Calculated properties

| crystal | symmetry | method | remark | result |
|---|---|---|---|---|
| POFCl2 | P2_1/c, No. 14 | SevenNet-l3i5 (machine-learned potential) | doubtful: it includes the strain energy of another functional's geometry | formation energy -1.6 eV per atom |
| Ni4Mo3WO16 | C2 | DFT-r2SCAN | - | largest spin moment on one atom 1.647 μB |